Simulation summary

crystal & space group & case & method & remark & result \\
\hline
Cs8CrO5(N3)3F & P1 & - & r2SCAN+rVV10 & - & K_0 15 GPa \\
Y2Cr2C3 (yttrium chromium carbide) & C2/m & (3 1 -1) facet & DFT-r2SCAN & - & surface energy per unit area 1.35 J m-2 \\
Sc2Ga3N5 & P3m1 & no spin & DFT-r2SCAN & - & heat of formation -1.20 eV atom⁻¹ \\
Y2CoVN4 (yttrium cobalt vanadium nitride) & Pmmm & - & DFT-r2SCAN & - & maximum local magnetic moment 1.31 Bohr magnetons; magnetisation μ_0M 0.00 T; magnitude of the spin polarization at the Fermi level 0.00 %; lowest energy among non-FM spin configurations, referenced to FM -17 meV per magnetic atom \\
Ga2Se2S & Cc & - & r2SCAN+rVV10 & - & K_0 38 GPa \\
Cs2KScF6 (cesium potassium scandium fluoride) & Fm-3m & - & DFT-HSE06 & - & computed direct gap E_g^dir 9.17 eV \\
TlAsO3 & R-3 & - & DFT-r2SCAN & - & K_0 31 GPa \\
CrPoI & C2/m & - & r2SCAN+rVV10 & - & mass density 6.96 g/cm³; ΔE vs. competing phases -29 meV per atom; cohesive energy (E_coh) 2.97 eV atom⁻¹ \\
SrTcO3 & Pm-3m & u: 3.3, double counting: following, bands: pbesol, kelvin: 600 & PBEsol+DMFT at 600 K with U = 3.3 eV, paramagnetic & - & PM-state E_gap (DMFT) 0.4 eV; largest long-lived local moment along one axis in paramagnetic DMFT 2.34 Bohr magnetons; highest DMFT-calculated instantaneous local moment along the quantization axis 2.64 Bohr magnetons \\
Fe2SBr2 & Cm & - & r2SCAN+rVV10 & - & mass density 4.88 g/cm³; cohesive energy (E_coh) 3.80 eV atom⁻¹ \\
intermetallic CoZn2 & Fm-3m & non-spin-polarized & DFT-r2SCAN & - & mass density 7.30 g/cm³; cohesive energy (E_coh) 2.16 eV atom⁻¹; D(E_F) 0.548 per eV per atom \\
Ca2Cu3Mn3Tc8O24 & Pmmm & - & r2SCAN+U & - & mass density 6.15 g/cm³; ΔE vs. competing phases 33 meV per atom \\
Hf5C2 & P63/mmc & - & DFT-r2SCAN & - & volume 17.2 Å³/atom \\
Ba2O(O2) & I41/amd & - & DFT-r2SCAN & - & mass density 5.80 g/cm³; ΔE vs. competing phases 5 meV per atom; cohesive energy (E_coh) 4.87 eV atom⁻¹ \\
BiTaCl8 (bismuth tantalum chloride) & Pnma & (0 0 1) facet & r2SCAN+rVV10 & - & surface energy per unit area 0.09 J m-2 \\
Y2Mn2O5 (yttrium manganese oxide) & C2/m & - & r2SCAN+U & - & heat of formation -3.00 eV atom⁻¹ \\
Pt2SnSe2 (platinum tin selenide) & P63/mmc & non-spin-polarized & r2SCAN+rVV10 & - & mass density 10.92 g/cm³; cohesive energy (E_coh) 4.59 eV atom⁻¹; D(E_F) 0.60 per eV per atom \\
LiNiO2 (lithium nickel oxide) & C2/m & - & r2SCAN+U & the magnetic order is undecided & net magnetization 0.25 Bohr magnetons per atom \\
FeMoF6 & P-3m1 & (10-10) surface & r2SCAN+U & - & IP 7.52 eV \\
LaZrF7 (lanthanum zirconium fluoride) & C2/m & - & r2SCAN+rVV10 & - & computed direct gap E_g^dir 4.88 eV \\
Mn4GaGe (manganese gallium germanide) & P4/nmm & - & DFT-r2SCAN & - & mass density 7.16 g/cm³; ΔE vs. competing phases 20 meV per atom; cohesive energy (E_coh) 3.44 eV atom⁻¹; D(E_F) 0.54 per eV per atom \\
La2AlWN5 (lanthanum aluminum tungsten nitride) & P212121 & - & DFT-r2SCAN & - & mass density 6.74 g/cm³; ΔE vs. competing phases 131 meV per atom; cohesive energy (E_coh) 6.15 eV atom⁻¹ \\
YSi2N3 & Pnna & - & PET-MAD, harmonic, on a structure that the potential relaxed and DFT didn't & - & minimum optical mode frequency at Γ from a machine-learning force field (MLFF, imaginary modes negative) 48 cm-1; highest zone-centre mode wavenumber from an ML force field neglecting LO/TO splitting 971 cm-1; lowest vibrational wavenumber among modes that double the unit cell (machine-learned force field, negative when imaginary) 38 cm-1; MLIP minimum phonon frequency ω_min (negative if imaginary, otherwise 0) 0 cm-1; maximum phonon frequency (machine-learning potential) 972 cm-1; average phonon frequency from a machine-learning interatomic potential 463 cm-1 \\
ZrSnS3 (zirconium tin sulfide) & Pnma & - & r2SCAN+rVV10 & - & net magnetization 0.00 Bohr magnetons per atom \\